Simulation summary

Q: What does optB88-vdW//rev-vdW-DF2 give for the reaction SiN(C(CH3)(NCH3))(CH3)* → Me-amd* + Si* on Ru(10-15) (Me-amd: N,N'-dimethylacetamidinate) (remark: the same calculation in rev-vdW-DF2 missed its lab check)?
A: The forward activation barrier from the adsorbed reactant is 0.47 eV.

Task: estimate the r²SCAN+rVV10//rev-vdW-DF2 result for the F-transfer step from adsorbed Al(CH₃)F to the Mo(111) surface, Al(CH₃)F* → Al(CH₃)* + F* (remark: the same calculation in rev-vdW-DF2 missed its lab check).
Answer: forward activation barrier from the adsorbed reactant 0.65 eV

Q: What does RPBE//rev-vdW-DF2 give for the reaction CH3CH2C(O)CHCHC* → CH3CHC(O)CHCHC* + H* on Rh(211)?
A: The forward activation barrier from the adsorbed reactant is 0.53 eV.